{"compound": "GeSiC2", "space_group": "P3m1", "system": "N substituting for C (next to 3 Si), 1 in 18", "method": "PBE+D3(BJ)", "substitution energy [eV]": 0.1}
{"compound": "PbSiGe2", "space_group": "P3m1", "system": "neutral Pb vacancy (next to 4 Ge), 32-atom cell, from the pure elements", "method": "DFT (r2SCAN)", "formation energy [eV]": 1.1}
{"compound": "HfCr2", "space_group": "P63/mmc", "system": "(10-10) surface, 13.0 Å film", "method": "r2SCAN+rVV10", "remark": "doubtful: it includes the strain energy of another functional's geometry", "surface energy [J/m²]": 3.1}
{"compound": "PtCu5", "space_group": "P-3m1", "system": "Fe substituting for Cu (site 3 of 3), 20% Fe", "method": "DFT-PBEsol", "density of states within about 0.4 eV of the Fermi level [states/eV per atom]": 0.821}